Calculated properties

Sr2SeBr2 (space group #164), bismuth-on-strontium substitution (Bi_Sr) | the study of a defect in HSE06 (with r2SCAN+rVV10's lattice and size correction) | donor ionisation energy EC − ED calculated with HSE06 1.45 eV | HSE06 defect acceptor level above the VBM 3.16 eV | deepest defect level from the nearest band edge (HSE06) 1.45 eV
W2Ba3O9 (space group #167), hydrogen-on-oxygen substitution (H_O) | the study of a defect in HSE06 (with r2SCAN's lattice and size correction) | donor ionisation energy EC − ED calculated with HSE06 1.11 eV | HSE06 defect acceptor level above the VBM 3.97 eV | deepest defect level from the nearest band edge (HSE06) 1.11 eV
ZrBa4O6 (space group #167), cerium-on-barium substitution (Ce_Ba) | the study of a defect in HSE06 (with r2SCAN's lattice and size correction) | donor ionisation energy EC − ED calculated with HSE06 0.40 eV | deepest defect level from the nearest band edge (HSE06) 2.28 eV
BiSb7Te12 (space group #12), native antimony interstitial (Sb_i) | a hydrogen-like model (on r2SCAN+rVV10's band mass) (remark: a hydrogen-like estimate) | donor ionisation energy EC − ED calculated with HSE06 0.00 eV
SbAsSe3 (space group #62), missing antimony atom (v_Sb) | the study of a defect in HSE06 (with r2SCAN+rVV10's lattice and size correction) | donor ionisation energy EC − ED calculated with HSE06 0.52 eV | HSE06 defect acceptor level above the VBM 0.47 eV | deepest defect level from the nearest band edge (HSE06) 0.47 eV
GeSeS (space group #14), arsenic-on-germanium substitution (As_Ge) | the study of a defect in HSE06 (with r2SCAN+rVV10's lattice and size correction) | donor ionisation energy EC − ED calculated with HSE06 1.33 eV | HSE06 defect acceptor level above the VBM 1.77 eV | deepest defect level from the nearest band edge (HSE06) 1.33 eV
ordered CuInTe1.5S0.5 (space group #5), lithium at an interstitial site (Li_i) | a hydrogen-like model (on r2SCAN+rVV10's band mass) (remark: a hydrogen-like estimate) | donor ionisation energy EC − ED calculated with HSE06 0.01 eV | deepest defect level from the nearest band edge (HSE06) 0.01 eV
ReTe2 (rhenium ditelluride) (space group #2), tungsten at an interstitial site (W_i) | the study of a defect in HSE06 (with r2SCAN+rVV10's lattice and size correction) | donor ionisation energy EC − ED calculated with HSE06 0.53 eV | HSE06 defect acceptor level above the VBM 0.57 eV | deepest defect level from the nearest band edge (HSE06) 0.33 eV